With r2SCAN, we obtain for a Ga atom (bonded to 5 O; 3.35 Å from the defect) at interstitial H (charge -1; as a hydroxyl; nearest metals Ga at 2.4 Å, Zn at 2.4 Å, Zn at 2.5 Å, Ga at 3.0 Å and Ga at 3.4 Å) in amorphous oxide of Ga and Zn in the atomic ratio 2:1 (remark: such values missed their lab check; a learned potential made the glass; metals trap two of the electrons; includes a lasting rearrangement of the glass; the sign means little, as η is near 1) a NQCC C_Q for Ga-71 of 20.3 MHz and an EFG asymmetry parameter η of 0.96.
Calculations on the sublimation Zn2(C17H32N3)2(Et)2(s) → Zn2(C17H32N3)2(Et)2(g) (C17H32N3 has SMILES CCN(CC)C(=NC1CCCCC1)[N-]C1CCCCC1) (molecular crystal, space group P-1) with rev-vdW-DF2 (remark: this method missed its lab check on differences between like compounds; probably too high, as the crystal has no thermal expansion or disorder; a very soft mode may overstate the entropy and pressure) yield a sublimation entropy ΔS_sub at 298 K and 1 bar of 320 J/(mol K).
With r2SCAN, we obtain for normal-density amorphous SiO2 prepared by bond switching with a single Ag interstitial (defect charge +2, energetically preferred site of each cell, arithmetic mean over cells) (remark: this method missed its lab check; the glass is a bond-switching model) a minimum interatomic distance to Ag of 2.26 Å.
Calculations on Mn at the Σ5 (001) twist grain boundary in fcc Cu (substituting for Cu, 3.13 solute atoms per nm²) with LDA + Landauer transport (remark: the same calculation in r2SCAN missed its lab check on pure metals' clean boundaries; what a magnetic solute adds depends strongly on the functional; may not be converged) yield a specific resistance for spin-up electrons of 0.338 fΩ m² and a specific resistance for spin-down electrons of 0.863 fΩ m².
Calculations on the band of the O-H stretch of hydrogen-bonded OH bonded to Si (the lower in wavenumber of 2 such; 2 modes per cell) at the reacting site before the step O-H* + SiMe3(NMe2) → O-SiMe3* + HNMe2 on α-quartz SiO2(0001) with 9.7 geminal silanols per nm² (1.4 nm² cell) with PBEsol (remark: not checked against measurements) yield an integrated IR absorption intensity per cell, polarised along the surface normal of 7.4 km/mol.
With r²SCAN on HSE06 geometries, we obtain for a substitutional vanadium impurity at the Zr site in monoclinic zirconia (P21/c, No. 14) (charge -1, spin 1, about C1 symmetry, nucleus: V with 7 O at 2.02 to 2.33 Å, part of the defect and with the most spin) (remark: not checked against measurements) a quadrupole coupling constant e²qQ/h for ⁵¹V of -4.62 MHz.
Calculations on the H interstitial near the SiO2/Si(001) interface (model 3) (on the a-SiO2 side, 1.3 Å from interface 1, bonds to Si: 1 at charge +1, 1 at charge -1) with HSE06 (remark: one site in one model) yield a net magnetic moment (spin only) in charge state +1 of 0.00 μ_B, a nearest-neighbour distance of the H atom (H–Si), q = +1 of 1.465 Å and an IAO-based partial atomic charge on H at total charge +1 of -0.10 e.
Calculations on an O atom (bonded to 1 In and 3 Ga at 1.92 to 2.23 Å) in amorphous oxide of In and Ga in the atomic ratio 1:2 (melt-quench model no. 8, without defects) with r2SCAN (remark: such values missed their lab check; a learned potential made the glass) yield a ¹⁷O quadrupolar coupling constant C_Q of -2.05 MHz and an EFG asymmetry parameter η of 0.39.